Calculated properties

| Compound | Symmetry | Theory | Volume [Å^3/atom] |
|---|---|---|---|
| GdNiPd<sub>3</sub>In | R3m, rhombohedral | PET-OMat-S (machine-learned potential) | 18 |